Simulation summary

amorphous TiZrAl (atomic ratio Ti:Zr:Al = 47:27:26) by r2SCAN (remark: a learned potential made the glass; some cells are partly ordered) -> harmonic heat capacity (100 K) 0.258 J/(g K), harmonic heat capacity (150 K) 0.343 J/(g K), harmonic heat capacity (200 K) 0.387 J/(g K), harmonic heat capacity (250 K) 0.411 J/(g K), harmonic heat capacity (300 K) 0.425 J/(g K), harmonic heat capacity (400 K) 0.440 J/(g K)